First-principles data

DFT-r2SCAN predicts that the (10-10) face of WCoP2 (P6_3/mmc) (P termination above WCo) has an isotropic surface stress f (tensile positive) of 0.3 N/m. DFT-r2SCAN gives the (20-1) face of Co3Ge4 (C2/m) (Ge termination above Ge and Co) an isotropic surface stress f (tensile positive) of 1.0 N/m. r²SCAN+U gives the (22-1) face of AgNi(CO3)2 (C2/c) (O termination above O and 2 O) an isotropic surface stress f (tensile positive) of 1.6 N/m. r²SCAN+rVV10 predicts that the (001) face of CuSb6O8(SO4)2 (P-1) (O termination above O and S) has an isotropic surface stress f (tensile positive) of 0.1 N/m. DFT-r2SCAN gives the (110) face of TaPtAl (F-43m) (TaPtAl termination above TaPtAl) an isotropic surface stress f (tensile positive) of 0.6 N/m. DFT-r2SCAN predicts that the (10-11) face of Sc4S (R-3m) (Sc termination above Sc and S) has an isotropic surface stress f (tensile positive) of 0.5 N/m. DFT-r2SCAN gives the (10-10) surface of CaAgAs (P-62m) (ending in half a plane of CaAgAs over Ag) an isotropic surface stress f (tensile positive) of 0.2 N/m. DFT-r2SCAN predicts that the (001) face of CaY5Se6 (C2/m) (a half-occupied layer of CaY2 termination above 3 Se) has an isotropic surface stress f (tensile positive) of 0.2 N/m. r²SCAN+U predicts that the (100) face of Sr2V3O8 (C2/m) (Sr termination above 4 O) (remark: The ionisation energy lies outside the usual range, so it may be wrong) has an isotropic surface stress f (tensile positive) of -0.2 N/m. DFT-r2SCAN gives the (001) face of alpha″-Fe8N (a half-occupied layer of Fe termination above Fe) an isotropic surface stress f (tensile positive) of 1.8 N/m. DFT-r2SCAN predicts that the (102) surface of DyBi2O4Br (P4/mmm) (ending in O over O and Bi) (remark: 4f levels left out) has an isotropic surface stress f (tensile positive) of 1.0 N/m. DFT-r2SCAN gives the (0001) face of FeNb4S8 (P6_3/mmc) (a half-occupied layer of Fe termination above 4 S) an isotropic surface stress f (tensile positive) of -0.1 N/m.